Calculated properties

Cs5 K3 S2 Se2 (space group Cm, no. 8), under uniaxial strain of -2.4% in the [100] direction by DFT (PBEsol) (remark: without LO-TO splitting) => ω_max(Γ) 173 cm^-1
trigonal Se (space group P3121), -1.5% biaxial strain in the (10-10) plane by DFT-LDA => calculated VBM–CBM gap 1.19 eV [experiment: unstrained Se (grey (trigonal), P3121): band gap 1.8 eV]